Crystal & Symmetry & Method & Energy relative to the P43212 phase [meV per atom] \\
\hline
hexagonal diamond Si & P63/mmc & Tersoff (force field) & -416.1 \\